We ran DFT (PBEsol) on VCrC (space group P-31m) and found that its bulk elastic modulus is 288 GPa. When Ti2ZnN MAX phase (-1% biaxial strain parallel to (0001)) is calculated with BEEF-vdW, the density of electronic states g(E) within roughly 0.2 eV on either side of the Fermi level is 0.607 states/eV per atom, the strain energy is 2.683 meV per atom and the average in-plane stress (tensile positive) is -2.770 GPa. When WZrSTe3 (space group P3m1) is calculated with hybrid DFT (HSE06) (remark: doubtful), the density of electronic states g(E) within roughly 0.2 eV on either side of the Fermi level is 0.235 states/eV per atom. We ran MACE-MPA-0 (machine-learned potential) on Mg7SnO8 (space group R-3m) and found that its softest optical mode frequency at q = 0 (negative if unstable) is -68.78 cm-1.